Simulation summary

crystal  symmetry  system  functional  remark  result
monoclinic HfO2  P2_1/c  complex of substitutional S on the O site and substitutional Y on the Hf site (S_O–Y_Hf), charge 0, spin 1/2, on the O site with 3 Hf at a mean 2.08 Å, about C1 symmetry, nucleus: Hf with 6 O at 2.05 to 2.24 Å and 1 S at 2.44 Å, 2.44 Å from the atom with the most spin  PBEsol on HSE06 geometries  this charge is never the stable one  net spin on the atom (in its Voronoi cell) 0.015 electrons
Hf1 O4 Zr1  Pc  complex of substitutional La on the Zr site and substitutional W on the Hf site (La_Zr–W_Hf), polar orthorhombic phase, Hf and Zr in alternate (001) planes, charge -3, spin 1, about C1 symmetry, nucleus: Hf with 7 O at 2.06 to 2.24 Å, 3.34 Å from the atom with the most spin  HSE06  -  net spin on the atom (in its Voronoi cell) 0.017 electrons; net d spin on the atom (in its PAW sphere) 0.011 electrons
4H-SiC  -  complex of substitutional Ge on the Si site and substitutional O on the C site (Ge_Si–O_C), 4H polytype, charge +1, spin 1/2, on the hexagonal site of C and the quasi-cubic site of Si, about Cs symmetry, nucleus: Si with 4 C at 1.87 to 1.89 Å, 3.09 Å from the atom with the most spin, mean of 2 alike  r2SCAN on HSE06 geometries  -  net spin on the atom (in its Voronoi cell) 0.008 electrons